Computed values

- LiZn2GaS4 [I-42m], Cd substituting for Zn, 1 in 8: r2SCAN+rVV10+SOC substitution energy 0.47 eV
- trigonal Zr6PtGe2 [P31m]: optB88-vdW DOS near E_F (about ±0.4 eV) 1.001 states/eV per atom
- trigonal MoMnGaC [P-3m1], (11-20) face, slab thickness = 5.9 Å: DFT (r2SCAN) average nearest-neighbor distance 2.138 Å, height difference between the highest and lowest nuclei in the film 4.865 Å, shortest interatomic distance d_min 1.940 Å
- rhombohedral Zr3O [R-3c], (10-10) face, slab thickness = 8.1 Å: hybrid DFT (HSE06) calculated energy gap 0.00 eV
- cubic Ni6Zn2C [Fm-3m], neutral Ni vacancy defect (Vac(Ni)), 36-atom host supercell, chemical potentials taken from the elemental phases: DFT (PBEsol) ΔE_f 1.79 eV
- GdPt2In, thin film exposing the (10-10) face, roughly 8 angstroms thick: DFT (PBEsol) cell parameter a 4.545 Å, unit-cell parameter b 8.942 Å, average nearest-neighbor distance 2.713 Å, distance between the outermost atomic planes 6.178 Å
- orthorhombic Ca2Ga2O5 [Ima2], Cd substituting for Ca (Cd(Ca)), substituted fraction x = 1/8: hybrid DFT (HSE06) cell parameter a 14.51 Å, unit-cell parameter b 5.575 Å, lattice constant c 5.371 Å, doped-site bond distance d_avg, averaged over the 7 nearest neighbours 2.442 Å, per-atom volume change ΔV/V_0 -0.306 %
- Sb4Se3Te3 [Cm], P substituting for Te (site 2 of 3), 1 in 9: rVV10 calculated gap between the highest occupied and lowest unoccupied levels 0.000 eV
- tetragonal ScCoFeGe2 [I-4m2]: DFT (r2SCAN) DOS near E_F (about ±0.4 eV) 0.640 states/eV per atom
- rhombohedral Al7PAs6 [R3m], neutral As vacancy defect (Vac(As)) (site 6 of 6), 42-atom host supercell, chemical potentials taken from the elemental phases: DFT (PBEsol) ΔE_f 3.82 eV
- tetragonal CaY2Ru [P4/mmm], (110) face, slab thickness = 4.8 Å: hybrid DFT (HSE06) DOS near E_F (about ±0.2 eV) 0.872 states/eV per atom
- tetragonal LaPtAs [I41md], (110) face, slab thickness = 4.5 Å: WC (remark: doubtful: it includes the strain energy of another functional's geometry) surface formation energy 1.20 J m⁻²
- orthorhombic Ga6NP5 [C222], neutral Cu interstitial (Cu(i)), periodic cell with 24 atoms: DFT (r2SCAN) greatest distance moved by any host atom 0.094 Å
- cubic Ti4Mn4VFe3Al4 [P-43m]: DFT (r2SCAN) (remark: doubtful) R(589 nm) 50.48 %, index of refraction at 589 nm 2.794, index of refraction at 193 nm 1.361
- hexagonal Ga2S3, As substituting for Ga (As(Ga)) (site 1 of 2), substituted fraction x = 1/12: PET-OMat-S (machine-learned potential) substitution energy 2.12 eV
- rhombohedral B2NP [R3m], (11-20) face, slab thickness = 7.3 Å: DFT (r2SCAN) calculated energy gap 0.76 eV
- monoclinic Ga5Al3As6Sb2 [Pm], neutral Ga-on-Sb antisite (Ga(Sb)) (next to 1 Al and 3 Ga), 32-atom host supercell, chemical potentials taken from the elemental phases: DFT (PBEsol) (remark: doubtful) ΔE_f 1.23 eV
- orthorhombic HfW2TiO8 [Imm2]: vdW-DF3-opt2 DOS near E_F (about ±0.4 eV) 0.421 states/eV per atom
- Zr4VCN4 [P1]: DFT-LDA DOS near E_F (about ±0.4 eV) 0.401 states/eV per atom
- half-Heusler MgNiSb [F-43m], Ag substituting for Mg, 1 in 8: BLYP DOS near E_F (about ±0.4 eV) 0.511 states/eV per atom
- BaRuP [P4/nmm], (101) surface, 14.9 Å film: DFT (PBEsol) DOS near E_F (about ±0.2 eV) 0.685 states/eV per atom
- monoclinic Na2CN2 [C2/m], (100) face, slab thickness = 14.2 Å: hybrid DFT (HSE06) surface formation energy 0.57 J m⁻²
- cubic Ba6ScPbO2 [Fm-3m]: vdW-DF E_f -1.23 eV/atom
- Zr2CoS4 [Cm], P substituting for S (site 4 of 4), 25% P: DFT (PBEsol) DOS near E_F (about ±0.4 eV) 0.613 states/eV per atom, net spin magnetization integrated over the cell 0.000 μ_B, largest single-site spin moment (m_max) 0.000 μ_B
- monoclinic Au7Al5 [C2/m], Ag substituting for Au (Ag(Au)) (next to 4 Al and 9 Au), substituted fraction x = 1/21: DFT (r2SCAN) cell parameter a 13.44 Å, unit-cell parameter b 3.299 Å, lattice constant c 10.56 Å, doped-site bond distance d_avg, averaged over the 13 nearest neighbours 2.942 Å, per-atom volume change ΔV/V_0 -0.090 %
- orthorhombic Fe6Pd8CoNi [Cmmm]: HISS calculated energy gap 0.00 eV
- CeCoGe3 [I4mm], (100) surface, 4.3 Å film: DFT (PBEsol) average nearest-neighbor distance 2.471 Å, height difference between the highest and lowest nuclei in the film 2.852 Å, shortest interatomic distance d_min 2.327 Å
- hexagonal Pt5Al [P-62m]: WC DOS near E_F (about ±0.2 eV) 0.943 states/eV per atom
- rhombohedral Sc8As3Te4S [R-3m], neutral As vacancy defect (Vac(As)), 32-atom host supercell, chemical potentials taken from the elemental phases: DFT (r2SCAN) ΔE_f 4.33 eV
- monoclinic InGa7As8 [Pm], neutral In-on-Ga antisite (In(Ga)) (site 2 of 7), 32-atom host supercell, chemical potentials taken from the elemental phases: PET-MAD-S 1.6+D3(BJ) (machine-learned potential) ΔE_f 0.25 eV
- V9Mo2 [C2/m], (110) surface, 4.0 Å film: DFT (PBEsol) calculated energy gap 0.00 eV
- monoclinic W2S3Te [C2/m], ultrathin sheet, thickness of 4 layers: BEEF-vdW VBM depth below vacuum 4.51 eV